{"compound": "wurtzite zinc oxide", "space_group": "P63mc, hexagonal", "system": "Li-Li pair (Li_Zn–Li_Zn), charge -1, spin 1/2, about C1 symmetry, nucleus: Zn with 4 O at 1.94 to 1.99 Å, 1.99 Å from the atom with the most spin", "method": "DD-PBE0 on HSE06 geometries", "quadrupole coupling eQVzz/h of ⁶⁷Zn [MHz]": 11.5, "net spin on the atom (in its Voronoi cell) [electrons]": 0.009}